Simulation summary

Within SevenNet-l3i5 (machine-learned potential), ScYAl₂O₆ (I-42m) is found to have a lowest optical phonon at the zone centre (negative if imaginary) of -231.3 cm⁻¹.
HfMoN2 (P-3m1) was studied in GGA-PBE, where its lowest optical phonon at the zone centre (negative if imaginary) equals 147.1 cm⁻¹.
HfZrTiN₃ (P3m1) was studied in PET-OMat-S (machine-learned potential), where its lowest optical phonon at the zone centre (negative if imaginary) equals 117.9 cm⁻¹.
ordered Sn₀.₂₅Si₀.₇₅O₂ (Fmm2) was studied in rigid-ion Morse (force field), where its lowest optical phonon at the zone centre (negative if imaginary) equals -55.47 cm⁻¹.
copper indium diselenide (R3m) was studied in GGA-PBEsol, where its lowest optical phonon at the zone centre (negative if imaginary) equals 35.20 cm⁻¹.
ReLi₂Cl₆ (R-3) was studied in rVV10 (remark: not the ground state), where its lowest optical phonon at the zone centre (negative if imaginary) equals 82.46 cm⁻¹.
ZrVSiN (R3m) was studied in MACE-MPA-0 (machine-learned potential), where its lowest optical phonon at the zone centre (negative if imaginary) equals 91.40 cm⁻¹.
Lu₃CuS₃Te₂ (P-62m) was studied in GGA-PBE, where its lowest optical phonon at the zone centre (negative if imaginary) equals 20.34 cm⁻¹.
Within GGA-PBEsol, TaMoCuAl5 (P4/mmm) is found to have a lowest optical phonon at the zone centre (negative if imaginary) of 73.93 cm⁻¹.
perovskite cesium cadmium fluoride (ε_biax = +1% in the (001) plane) was studied in r²SCAN, where its lowest optical phonon at the zone centre (negative if imaginary) equals 80.50 cm⁻¹.
Within GGA-PBE, AlN (F-43m) (+0.75% uniaxial strain along [111]) is found to have a lowest optical phonon at the zone centre (negative if imaginary) of 633.6 cm⁻¹, a mean electronic relative permittivity of 4.596, a long-wavelength refractive index (mean over directions) of 2.144 and a birefringence (extraordinary less ordinary index) of 0.007. When unstrained AlN (P63mc) is measured, the refractive index is 2.1. When unstrained AlN (zinc blende, F-43m) is measured, the electronic permittivity is 4.2.
Within GGA-PBEsol, ordered MgS₀.₅Se₀.₅ (R-3m) (+2.4% biaxial strain parallel to (11-20), zero out-of-plane strain) is found to have a lowest optical phonon at the zone centre (negative if imaginary) of 113.8 cm⁻¹.
ordered Hf₀.₅Zr₀.₅S₁.₅Se₀.₅ (P3m1) (ε_biax = +1.2% in the (0001) plane) was studied in MACE-MPA-0+D3(BJ) (machine-learned potential), where its lowest optical phonon at the zone centre (negative if imaginary) equals 22.45 cm⁻¹.
GaSc2Al3N6 (Amm2) was studied in PET-OMAD-S+D3(BJ) (machine-learned potential), where its lowest optical phonon at the zone centre (negative if imaginary) equals 177.3 cm⁻¹.
barium sulfite (P2₁/m) (at the lattice parameters of PbSO₃) was studied in GGA-PBEsol, where its lowest optical phonon at the zone centre (negative if imaginary) equals 71.43 cm⁻¹, its mean electronic relative permittivity equals 3.414 and its long-wavelength refractive index (mean over directions) equals 1.848.
Within MACE-MPA-0 (machine-learned potential), Pb2ZrHfO6 (P4mm) is found to have a lowest optical phonon at the zone centre (negative if imaginary) of -57.25 cm⁻¹.
Within GGA-PBEsol, indium nitride (F-43m) (ε_biax = -0.8% in the (001) plane) is found to have a lowest optical phonon at the zone centre (negative if imaginary) of 457.0 cm⁻¹.
Ga3AlAs4 (P3m1) (+1.5% uniaxial strain along [0001], other dimensions held) was studied in MACE-MPA-0+D3(BJ) (machine-learned potential), where its lowest optical phonon at the zone centre (negative if imaginary) equals 49.89 cm⁻¹.
SiGe₅ (I-4m2) (at 1.5 GPa) was studied in GGA-PBEsol, where its lowest optical phonon at the zone centre (negative if imaginary) equals 68.99 cm⁻¹.
CdCrMnO₄ (C2/c) was studied in PET-OMat-S (machine-learned potential), where its lowest optical phonon at the zone centre (negative if imaginary) equals 117.4 cm⁻¹.
Within GGA-PBEsol, ordered Mg₀.₂₅Cd₀.₇₅O (P3m1) is found to have a lowest optical phonon at the zone centre (negative if imaginary) of 39.13 cm⁻¹.
AgNiCu₂ (R-3m) was studied in MACE-MPA-0 (machine-learned potential), where its lowest optical phonon at the zone centre (negative if imaginary) equals 62.14 cm⁻¹.
SnPb3S4 (Cmmm) (at 6 GPa) was studied in LDA, where its lowest optical phonon at the zone centre (negative if imaginary) equals 43.56 cm⁻¹.
Within rigid-ion Morse (force field), Li₆ZnO₄ (P4₂/nmc) (ε_biax = +0.5% in the (001) plane) is found to have a lowest optical phonon at the zone centre (negative if imaginary) of 151.0 cm⁻¹.